Calculated properties

We ran DFT-r2SCAN on Si3N4 in Pbam, no. 55 and found that its E_f is -1.24 eV atom⁻¹. In experiments on Si3N4 (β, P63), the formation enthalpy is -1.226 eV/atom.
When RhCeAs in Pnma, no. 62 is calculated with DFT-HSE06, the computed lowest direct bandgap is 0.62 eV.
When ZnAuAc in P63/mmc, no. 194 is calculated with DFT-PBE, the mean atomic volume is 25.8 Å³/atom.
When HgRb2O2 in I4/mmm, no. 139 is calculated with DFT-PBE, the crystal density is 5.19 g cm⁻³ and the atomisation energy per atom is 2.64 eV atom⁻¹.